{"formula": "Hf3Ge2", "sg": "P4/mbm", "xc": "PBE+D3", "average volume per atom [Å³/atom]": 18}